Simulation summary

| crystal | space group | case | theory | remark | result |
|---|---|---|---|---|---|
| tetragonal Hf2PbSrO6 | P4/mmm, no. 123 | - | PBEsol | - | modulus of rigidity (Hill average) 98.54 GPa; E_VRH 249.7 GPa; elastic constant C11 364.2 GPa; elastic constant C12 85.60 GPa; elastic constant C13 85.16 GPa |
| orthorhombic NbHf2TiSi8 | Pmm2, no. 25 | - | revTPSS | doubtful: it includes the strain energy of another functional's geometry | formation enthalpy -0.65 eV per atom |
| monoclinic Al6Ni5Pd | C2/m, no. 12 | +1.5% biaxial strain in the (010) plane, other dimensions held | PBEsol | - | average DOS within approximately ±0.4 eV of the Fermi level 0.419 states/eV per atom; energy difference ΔE with respect to the unstrained lattice 5.787 meV atom⁻¹; average in-plane stress (tensile positive) 5.092 GPa |
| Fe2SeTe | - | 2D sheet | PBEsol | - | total magnetic moment per atom 0.90 μ_B/atom |